{"compound": "Pb3AlF9·H2O", "space_group": "P-1", "method": "DFT (r2SCAN)", "centre of the most intense infrared absorption band [cm-1]": 3494, "integrated IR intensity (strongest peak) [km/mol]": 1245, "total integrated IR intensity [km/mol]": 7591, "highest LO frequency of the IR-active modes [cm-1]": 3510}
{"compound": "Ca3MoO6", "space_group": "No. 148", "method": "DFT (r2SCAN)", "centre of the most intense infrared absorption band [cm-1]": 374, "integrated IR intensity (strongest peak) [km/mol]": 2881, "total integrated IR intensity [km/mol]": 10935, "highest LO frequency of the IR-active modes [cm-1]": 731}
{"compound": "Ni2Mo3O8", "space_group": "P63mc", "method": "r²SCAN+U and HSE06", "centre of the most intense infrared absorption band [cm-1]": 486, "integrated IR intensity (strongest peak) [km/mol]": 2038, "total integrated IR intensity [km/mol]": 8786, "highest LO frequency of the IR-active modes [cm-1]": 838}
{"compound": "Ba3NiON2", "space_group": "P4/mmm", "method": "r²SCAN and PBEsol+U", "centre of the most intense infrared absorption band [cm-1]": 745, "integrated IR intensity (strongest peak) [km/mol]": 1181, "total integrated IR intensity [km/mol]": 5120, "highest LO frequency of the IR-active modes [cm-1]": 787}